DFT results

| Crystal | Case | Functional | Remark | Result |
|---|---|---|---|---|
| a-InGaZnO4 (cooling rate 270 K/ps) | Zn atom (bonded to 4 O; 3.41 Å from the defect) at an O vacancy holding one H (charge +1; as H on metal; the missing O was bonded to 1 In and 2 Zn; nearest metals Zn at 1.8 Å, In at 2.2 Å, Zn at 2.3 Å, In at 2.8 Å and Ga at 3.1 Å) | r2SCAN meta-GGA | not checked against measurements; a learned potential made the glass; includes a lasting rearrangement of the glass; without the cell's charged background, about 0.2 eV higher per unit of positive charge; with the core hole its sign may differ | initial-state chemical shift of the Zn 1s binding energy from its mean in the defect-free film -0.04 eV; Zn 1s binding energy shift in the initial-state approximation, relative to the same atom without the defect 0.03 eV |
| α-quartz silicon(IV) oxide | vacancy on the O sublattice neighboring an As-on-Si substitution, charge 0, spin 1/2, about C1 symmetry, nucleus: Si with 3 O at 1.62 to 1.63 Å, with the most spin | HSE06 hybrid DFT | - | site spin magnetisation (Voronoi-cell integration) 0.518 electrons; local s-channel spin population (PAW-sphere projection) 0.108 electrons; l = 1 component of the spin population in the atom's PAW sphere 0.137 electrons; d-projected spin magnetization within the atom's PAW sphere 0.019 electrons |